When rhombohedral ordered Mg$_{0.25}$Cd$_{0.75}$S$_{0.5}$Se$_{0.5}$ in #160 (at 4.5 GPa) is calculated with r²SCAN, the lowest q = 0 optical phonon frequency ν$_{opt}$ (minus sign if imaginary) is 21.06 cm⁻¹, the average high-frequency dielectric constant is 5.429 and the isotropically averaged refractive index n(λ → ∞) is 2.330.